First-principles data

When Ti3Ba6Te2O18 (R-3m, rhombohedral) is calculated with DFT-r2SCAN, the formation energy is -2.79 eV/atom.
We ran r2SCAN+rVV10 on lead phosphide (PbP3) (R-3m, rhombohedral) and found that its formation energy is 0.00 eV/atom.
When scandium iron silicide (Sc2Fe3Si5) (P4/mnc, tetragonal) is calculated with DFT-r2SCAN, the formation energy is -0.55 eV/atom.
When MgCd2ZnO4 (Imma) is calculated with DFT-HSE06, the formation energy is -1.52 eV/atom.
When bismuth platinum iodide (BiPtI) (P4/nmm, tetragonal) is calculated with r2SCAN+rVV10, the formation energy is -0.27 eV/atom.
When ordered Cs0.5Na0.5Sn0.25Si2.75As2.5P0.5 (P1, triclinic) is calculated with DFT-r2SCAN, the formation energy is -0.27 eV/atom.
When titanium silver carbide (Ti2AgC) (R-3m, rhombohedral) is calculated with DFT-r2SCAN, the formation energy is -0.55 eV/atom.
We ran DFT-r2SCAN on bismuth zirconium oxide (Bi2Zr6O15) (P21, monoclinic) and found that its formation energy is -3.17 eV/atom.
We ran DFT-r2SCAN on holmium protactinium oxide (HoPaO4) (I41/amd, tetragonal) and found that its formation energy is -4.05 eV/atom.
When cesium copper sulfide (CsCu2S2) (I4/mmm, tetragonal) is calculated with DFT-r2SCAN, the formation energy is -0.70 eV/atom.
We ran DFT-r2SCAN on titanium tungsten boride (TiW2B4) (Immm, orthorhombic) and found that its formation energy is -0.69 eV/atom.
We ran r2SCAN+rVV10 on Ba5Hf4TaN10 (P4/n) and found that its formation energy is -1.57 eV/atom.
When LiGe10MoTe8Se4 (P3m1, trigonal) is calculated with r2SCAN+rVV10, the formation energy is -0.14 eV/atom.
We ran DFT-r2SCAN on ThSc2CsAsTe3 (R3m, rhombohedral) and found that its formation energy is -1.43 eV/atom.
We ran DFT-r2SCAN on Ti7Pd11In2 (I4/mmm) and found that its formation energy is -0.60 eV/atom.
We ran r2SCANh on ReCu16B15S32 (P-4, tetragonal) and found that its formation energy is -0.45 eV/atom.
When tetragonal sodium tetrathiophosphate (P-421c, tetragonal) is calculated with DFT-HSE06, the formation energy is -0.98 eV/atom.
When Ga2Cr4VGe2C3 (R3m, rhombohedral) is calculated with DFT (LDA), the formation energy is -0.23 eV/atom.
When gallium tin tantalum oxide (GaSn2TaO6) (R3, rhombohedral) is calculated with DFT-r2SCAN, the formation energy is -2.12 eV/atom.
When ruthenium cadmium hydride (RuCd2H6) (R-3, rhombohedral) is calculated with r2SCANh, the formation energy is -0.06 eV/atom.
We ran r2SCAN+rVV10 on Cu8Bi4O4S7 (I-4m2, tetragonal) and found that its formation energy is -0.64 eV/atom.
We ran DFT-HSE06 on lead cobalt manganese fluoride (PbCoMnF6) (P312, trigonal) and found that its formation energy is -2.60 eV/atom.
When Zr4Sb2O (I4/mmm) is calculated with DFT-r2SCAN, the formation energy is -1.20 eV/atom.
When InCdPTe (R3m, rhombohedral) is calculated with r2SCAN+rVV10, the formation energy is -0.37 eV/atom.